With PBEsol, we obtain for Ba2Sc4HfZrO12 (Pm, No. 6) an enthalpy of mixing ΔH_mix from the Pmc21 end members BaSc2HfO6 and BaSc2ZrO6 of 0.149 meV/atom.